Computed values

| Crystal | Symmetry | Functional | Remark | Result |
|---|---|---|---|---|
| cubic Zn4MgGe | F-43m | DFT (r2SCAN) | - | R at λ = 450 nm 82 %; R at λ = 550 nm 83 %; R at λ = 633 nm 83 %; R at λ = 650 nm 83 % |
| orthorhombic NpAgCsSe3 | Cmcm | r2SCAN+rVV10 shifted to the HSE06 gap | - | static index of refraction (electronic only) 2.51; electronic part of the relative permittivity (εel) 6.32; refractive index at 589 nm 3.18; Δn (long-wavelength limit) 0.340; Δn at 589 nm 1.326; photon energy at which the direct absorption coefficient reaches 1 μm⁻¹ 1.83 eV |
| orthorhombic AlZnCu | Pnma | DFT (r2SCAN) | - | plasma frequency ωp 7.27 eV; rms Fermi velocity ⟨v_F²⟩^(1/2) 10.3 ×10⁵ m/s; ρ0λ product 10.0 ×10⁻¹⁶ Ω m²; lowest plasma frequency ωp 6.45 eV; highest plasma frequency ωp in any direction 8.23 eV; ρ0λ along the best axis 8.06 ×10⁻¹⁶ Ω m² |
| trigonal Ga6RhY2 | P-3m1 | DFT (r2SCAN) | - | Y 4d orbital occupancy per atom 2.1; band center ε_4d − EF of occupied Y states -2.54 eV; Rh 4d orbital occupancy per atom 8.4; band center ε_4d − EF of occupied Rh states -2.63 eV; Ga 4s orbital occupancy per atom 1.0; band center ε_4s − EF of occupied Ga states -6.58 eV |
| orthorhombic PdBa3As2 | Pnma | r2SCAN+rVV10 | - | splitting of the top two valence bands 0.00 eV |
| Ba5Sr2Ca | Pmc21 | DFT (r2SCAN) | - | formation energy 0.0 eV atom⁻¹ |
| tetragonal Pd2MgY | P4/mmm | DFT (r2SCAN) | - | CIELAB lightness 78; CIELAB red-green coordinate a* 1; b* coordinate in CIELAB colour space 9; chroma C* 9 |
| tetragonal GaIr4Zr2Si3 | P-4m2 | DFT (r2SCAN) | - | mean atomic volume 16 Å³/atom |
| rhombohedral AgCuPd2Mg4 | R-3m | DFT (r2SCAN) | - | imaginary part of the dielectric constant due to interband transitions at 3 eV 6.2; imaginary part of the dielectric constant due to interband transitions at 5 eV 3.6 |
| cubic niobium(III) nitride (NbN) | Fm-3m | DFT (r2SCAN) | - | imaginary part of the dielectric constant due to interband transitions at 3 eV 1.8; imaginary part of the dielectric constant due to interband transitions at 5 eV 4.9 |
| PrCuS2 | P21/c | DFT (r2SCAN) | - | C11 106 GPa; C12 56.9 GPa; C13 53.9 GPa; C22 158 GPa; C23 50.0 GPa; C33 125 GPa |
| triclinic CuK2SbCl6 | P1 | r2SCAN+rVV10 | - | electron effective mass at 10° from [101] 0.39 mₑ; me* at 9° from the (010) plane normal 1.8 mₑ; electron effective mass at 19° from [10−1] 3.6 mₑ |
| tetragonal CdAg2GeS4 | I-42m | r2SCAN shifted to the HSE06 gap | - | static index of refraction (electronic only) 2.47; electronic part of the relative permittivity (εel) 6.11; refractive index at 589 nm 2.70; Δn (long-wavelength limit) 0.078; Δn at 589 nm 0.256; photon energy at which the direct absorption coefficient reaches 1 μm⁻¹ 1.68 eV |
| triclinic C22H18CuEr2N2O18 | P-1 | hybrid DFT (HSE06) | 4f levels left out | calculated minimum direct energy gap 4.14 eV |
| Ti3NbSb | P-1 | DFT (r2SCAN) | - | density of states at the Fermi level with spin-orbit coupling 0.70 per eV per atom |
| tetragonal ordered Ta0.8Nb0.2Rh | P4/mmm | DFT (r2SCAN) | - | unscreened Drude ħω_p 7.11 eV; lowest unscreened intraband plasma energy over electric-field directions 6.83 eV; ħω of the lowest plasmon 10.19 eV; solar energy absorption of an opaque layer 35 %; visible transmittance T_vis at a film thickness of 10 nm 14 %; hyperbolic bandwidth 0.00 eV |